Calculated properties

PBEsol predicts that a neutral Co vacancy defect in Co2Nb (Fd-3m, #227) (24-atom supercell) has an average outward displacement of the defect's nearest neighbors of -0.055 angstrom and a maximum displacement of a host atom from its unrelaxed position of 0.058 angstrom.

PBEsol gives a neutral N vacancy (site 2 of 6) in ScIn3Al2N6 (P3m1) (36-atom cell) an average outward displacement of the defect's nearest neighbors of -0.059 angstrom and a maximum displacement of a host atom from its unrelaxed position of 0.210 angstrom.

PBEsol gives a neutral Cl vacancy defect in B1 sodium chloride (32-atom supercell) an average outward displacement of the defect's nearest neighbors of -0.004 angstrom and a maximum displacement of a host atom from its unrelaxed position of 0.004 angstrom.

r2SCAN predicts that a neutral Si vacancy (next to 1 Mo, 5 Si and 4 W) in W2MoSi6 (Fmmm) (27-atom cell) has an average outward displacement of the defect's nearest neighbors of -0.001 angstrom and a maximum displacement of a host atom from its unrelaxed position of 0.110 angstrom.

PBE gives a neutral N vacancy defect (next to 3 Ti and 3 V) in VTiZrN3 (P3m1, #156) (24-atom supercell) an average outward displacement of the defect's nearest neighbors of 0.080 angstrom and a maximum displacement of a host atom from its unrelaxed position of 0.098 angstrom.

PBEsol gives neutral antisite Na on the Ce sublattice in CeBaNaAsO6 (F-43m, #216) (40-atom supercell) an average outward displacement of the defect's nearest neighbors of 0.059 angstrom and a maximum displacement of a host atom from its unrelaxed position of 0.303 angstrom.

PBEsol gives a neutral Al vacancy defect in Cu2Sb-type manganese aluminum germanide (P4/nmm, #129) (24-atom supercell) an average outward displacement of the defect's nearest neighbors of -0.048 angstrom and a maximum displacement of a host atom from its unrelaxed position of 0.124 angstrom.

PBEsol predicts that a neutral W vacancy defect in W3Ti3Sb2 (R32, #155) (32-atom supercell) has an average outward displacement of the defect's nearest neighbors of 0.009 angstrom and a maximum displacement of a host atom from its unrelaxed position of 0.097 angstrom.

PBEsol gives a neutral Si-on-Sn antisite in SnSi5C6 (P3m1) (48-atom cell) an average outward displacement of the defect's nearest neighbors of -0.189 angstrom and a maximum displacement of a host atom from its unrelaxed position of 0.233 angstrom.

PBEsol gives a neutral Se vacancy (4-fold site) in CsYCdSe3 (Cmcm) (36-atom cell) an average outward displacement of the defect's nearest neighbors of -0.228 angstrom and a maximum displacement of a host atom from its unrelaxed position of 0.657 angstrom.

PBE+D3(BJ) gives neutral antisite Se on the Te sublattice in Sb2Se2Te (R-3m, #166) (35-atom supercell) an average outward displacement of the defect's nearest neighbors of -0.086 angstrom and a maximum displacement of a host atom from its unrelaxed position of 0.097 angstrom.

PBE+D3(BJ) predicts that a neutral S vacancy defect (site 3 of 4) in ordered Mo0.25W0.75S2 (Imm2, #44) (24-atom supercell) has an average outward displacement of the defect's nearest neighbors of -0.031 angstrom and a maximum displacement of a host atom from its unrelaxed position of 0.041 angstrom.